DFT results

| Formula | Space group | Case | Theory | Remark | Result |
|---|---|---|---|---|---|
| Ga2ZnSiAsP3 | Cm | - | MACE-MPA-0 (machine-learned potential) | - | cell volume per atom 20.8 Å^3/atom |
| MgCaBaTe3 | Cmcm | -3% biaxial strain in the (100) plane | HSE | - | calculated VBM–CBM gap 2.03 eV |
| AlGaInBAs4 | I-4 | on the lattice of InGaAlBP4 | PBE0 | - | calculated VBM–CBM gap 2.05 eV |
| Ti2SiC | R3m | - | GGA-PBEsol | - | θD from elastic constants 758.3 K |
| AgBaP | P-6m2 | -4.5% uniaxial strain along [0001] | M06 | - | calculated VBM–CBM gap 1.39 eV |
| TaLu2LiO6 | P21/c | - | GGA-PBEsol | without LO-TO splitting | highest-frequency Γ mode without LO–TO splitting 742 cm⁻¹ |
| MgHg3S4 | I-42m | - | r²SCAN | - | cell volume per atom 25.1 Å^3/atom |
| Sr3AsBr3 | Pm-3m | - | SG4 | - | direction-averaged hole mass mh (harmonic mean) 0.342 m0; VRH shear modulus G 19.75 GPa; Young's modulus E in the Hill approximation 49.05 GPa; elastic stiffness c11 78.69 GPa; elastic stiffness c12 8.14 GPa |